r2SCAN gives Nb3O7F in Cmmm, no. 65 an average net Bader charge per Nb atom of 2.95 e, an average net Bader charge per O atom of -1.16 e and an average net Bader charge per F atom of -0.74 e.

r2SCAN predicts that AgPtO3 in Fd-3m, no. 227 has a σ_abs/V for a small spherical nanoparticle in water at λ = 400–700 nm of 5.2 μm²/μm³ and a σ_abs/V for a small spherical nanoparticle in water at λ = 700–1350 nm of 10 μm²/μm³.

r2SCAN predicts that Zr3GaCN in P-3m1, no. 164 has a σ_abs/V for a small spherical nanoparticle in water at λ = 400–700 nm of 17 μm²/μm³ and a σ_abs/V for a small spherical nanoparticle in water at λ = 700–1350 nm of 5.2 μm²/μm³.

r2SCAN predicts that Mg3Ag5 in Cmmm, no. 65 has an average net Bader charge per Mg atom of 1.56 e and an average net Bader charge per Ag atom of -0.93 e.

r2SCAN+rVV10 gives SrCa3Se4 in P4/mmm, no. 123 a cell volume per atom of 27 Å³/atom.

r2SCAN gives CaIrF6 in R-3, no. 148 a Curie temperature TC of 0.92 K, a mean-field estimate of the ordering temperature of 1.2 K, a Curie–Weiss temperature of 1.2 K, a magnon energy bandwidth of 1.3 meV, a spin wave stiffness D of 2.8 meV Å² and an exchange stiffness constant Aex of 0.01 pJ/m.

r2SCAN predicts that Hf3Ni2Zn3 in P-62m, no. 189 has a mean Hf Bader volume of 14.4 Å³, a mean Ni Bader volume of 16.7 Å³ and a mean Zn Bader volume of 17.7 Å³.

r2SCAN+rVV10 predicts that AgAl2Te3I in Cm, no. 8 has an average net Bader charge per Ag atom of 0.19 e, an average net Bader charge per Al atom of 2.01 e, an average net Bader charge per Te atom of -1.19 e and an average net Bader charge per I atom of -0.65 e.